DFT results

Ga$_3$AlP$_3$As (space group Cm), (001)-plane biaxial strain: +2.4% / PET-OMAD-S+D3(BJ) (machine-learned potential) / total energy per atom referenced to zero strain 8.234 meV/atom / mean biaxial stress (tension positive) 2.632 GPa
Ge$_2$SSe$_3$ (space group C2), (100)-plane biaxial strain: -1% / SevenNet-0 (machine-learned potential) / total energy per atom referenced to zero strain 0.212 meV/atom / mean biaxial stress (tension positive) -0.117 GPa